Calculated properties

Calculations on ScSbTe$_3$ (C2/c) with r2SCAN+rVV10 yield a ΔE$_f$ of -0.76 eV per atom.